{"compound": "MgO", "system": "O vacancy (V(O)), charge +2", "method": "DFT-r2SCAN", "avg. Bader charge (6 Mg sites, 2.3 Å from defect center) [e]": 1.65, "avg. Bader charge (10 O sites, 2.9 Å from defect center) [e]": -1.67}